Calculated properties

crystal  system  method  in-plane transverse strain [%]
ordered NbS1.5Te0.5  sheet, -0.8% uniaxial strain along the shortest lattice vector  r2SCAN  0.239
ordered GeSe0.5Te0.5  sheet, +3% uniaxial strain along the shortest lattice vector  PBEsol  -1.822